Computed values

Calculations on KHf$_{4}$CN$_{4}$ in R-3m, no. 166 with r²SCAN yield a free-carrier plasma energy without interband screening of 3.38 eV, a minimum unscreened ħω_p over polarizations of 0.23 eV, a lowest volume plasmon energy E$_{p}$ of 1.22 eV, an interband absorption edge of 1.29 eV, a width Δ(ħω) of the transparency band above the plasmon of 0.06 eV and a solar-weighted absorptance of an optically thick sample of 64 %.

Calculations on CsKCa$_{2}$Sb$_{2}$ in P4mm, no. 99 with r2SCAN+rVV10 yield a Ca–Sb nearest-neighbor distance of 3.15 angstrom, a Cs–Sb nearest-neighbor distance of 3.73 angstrom and a K–Sb nearest-neighbor distance of 3.74 angstrom.

With r²SCAN, we obtain for Lu$_{2}$GeO$_{5}$ in Pnma, no. 62 a mean Bader effective charge Q$_{B}$ of Lu of 2.24 e, a mean Bader effective charge Q$_{B}$ of Ge of 2.50 e and a mean Bader effective charge Q$_{B}$ of O of -1.39 e.

With r²SCAN, we obtain for FeNi2Cu in I4/mmm an avg. Bader vol. (Fe) of 10.4 Å3, an avg. Bader vol. (Ni) of 11.4 Å3 and an avg. Bader vol. (Cu) of 11.0 Å3.

Calculations on ThFe4Sb12 in Im-3 with r²SCAN yield a volume per atom of 22.2 Å³ per atom.

Calculations on ZrNiAl-type LaPdSn with r²SCAN yield a K$_{0}$ of 88 GPa.

Calculations on CsNiRhF6 in P312 with r2SCAN+U shifted to the HSE06 gap yield a photon energy at which the direct absorption coefficient reaches 1 μm⁻¹ of 4.66 eV, a calculated offset of the absorption onset above the band gap of 0.05 eV, a photon energy at which the direct absorption coefficient reaches 10 μm⁻¹ of 6.39 eV, a direct-transition absorption coefficient α(589 nm) of 0.00 per μm and an ideal solar conversion efficiency of a 0.5 micron thick PV cell without phonon-assisted absorption of 0.0 %.

With r²SCAN, we obtain for YMg$_{2}$Ag$_{2}$ in I4/mmm, no. 139 (remark: elastically unstable) a crystallographic density D$_{x}$ of 5.30 g/cc.

With r²SCAN, we obtain for Na2Zn3F8 in C2/m a valence-band hole effective mass at an angle of 2° to c of 3.8 m0, a hole effective mass along [010] of 6.5 m0 and an effective mass of holes at 2° to the bc-plane normal of 30 m0.

With r²SCAN, we obtain for BiAuO$_{2}$ in P2$_{1}$/m, no. 11 an O 2p orbital occupancy per atom of 5.0 and a centroid of the occupied O 2p PDOS (E$_{VBM}$ = 0) of -3.66 eV.

With r2SCAN+rVV10, we obtain for Ag$_{2}$CuBr$_{4}$ in I-42m, no. 121 an E$_{form}$ of -0.38 eV atom⁻¹.

With r2SCAN+rVV10, we obtain for α-gold monoselenide in C2/m, no. 12 an average imaginary part of the interband relative permittivity (800–2500 nm) of 7.0.